Compound & Space group & System & Theory & Remark & Result \\
\hline
ZrTiSi2 & P2_1/m & V_Si^× (next to 2 Si, 3 Ti and 4 Zr), 32-atom supercell & PBEsol & - & density of states N(E) averaged over approximately EF ± 0.4 eV 0.508 states/eV per atom \\
Si2CGe & Cm & neutral C vacancy, under +2% of biaxial strain in the (10-10) plane (on the ordered crystal's own axes), 32-atom cell & PBE & - & density of states N(E) averaged over approximately EF ± 0.4 eV 0.172 states/eV per atom \\
B2NAs & P1 & - & GFN1-xTB (tight binding) & - & density of states N(E) averaged over approximately EF ± 0.4 eV 0.189 states/eV per atom \\
Fe3Sn & Fm-3m & Fe_Sn^×, 32-atom supercell & PBEsol & - & density of states N(E) averaged over approximately EF ± 0.4 eV 0.876 states/eV per atom; DOS spin polarization near EF -33.77 %; total spin magnetic moment of the cell 53.84 μ_B; largest on-site spin moment 2.625 μ_B \\
Mg7Al & P-6m2 & V_Mg^× (site 3 of 3), 48-atom supercell & LAK & - & density of states N(E) averaged over approximately EF ± 0.4 eV 0.361 states/eV per atom \\
MoTe2 & P21/m & Bi substituting for Te (site 2 of 4), 6.25% Bi & rev-vdW-DF2 & - & density of states N(E) averaged over approximately EF ± 0.4 eV 0.382 states/eV per atom \\
Sn2Pb2SiGe5 & C2 & - & WC & - & density of states N(E) averaged over approximately EF ± 0.4 eV 0.092 states/eV per atom \\
Al2In2PAs2Sb & Cmmm & - & r2SCAN & - & density of states N(E) averaged over approximately EF ± 0.4 eV 0.394 states/eV per atom \\
orthorhombic PdGe & - & (010)-oriented surface, film thickness 5.3 Å & PBEsol & - & density of states N(E) averaged over approximately EF ± 0.4 eV 0.437 states/eV per atom \\
Sc2AlRu & P4/mmm & - & r2SCAN & - & density of states N(E) averaged over approximately EF ± 0.4 eV 0.453 states/eV per atom; arithmetic mean of the Voigt and Reuss shear moduli 65.39 GPa; Hill-averaged Young's modulus 165.2 GPa; Poisson's ratio (Hill) 0.264; aggregate compressional wave velocity VP 6.301 km/s; transverse sound velocity vt of the polycrystalline aggregate 3.571 km/s \\
hcp Cd & - & (10-10)-oriented surface, film thickness 12.7 Å & RPBE+D3 & - & density of states N(E) averaged over approximately EF ± 0.4 eV 0.310 states/eV per atom \\
CuRh2S4 & I4_1/amd & - & revPBE & doubtful & density of states N(E) averaged over approximately EF ± 0.4 eV 0.507 states/eV per atom \\
NbWMo2S8 & Pmm2 & Bi_S (next to 1 Mo and 2 Nb), 1 out of 16 & rev-vdW-DF2 & - & density of states N(E) averaged over approximately EF ± 0.4 eV 0.250 states/eV per atom \\
BiRuO3 & R3c & - & PBE & - & density of states N(E) averaged over approximately EF ± 0.4 eV 0.605 states/eV per atom \\
HfSn3Se8 & R-3m & P substituting for Se (next to 3 Sn), 1 in 16 & r2SCAN+rVV10 & doubtful & density of states N(E) averaged over approximately EF ± 0.4 eV 0.245 states/eV per atom \\
HfZrTi2Si3Ge & Pm & - & SCAN & - & density of states N(E) averaged over approximately EF ± 0.4 eV 0.342 states/eV per atom \\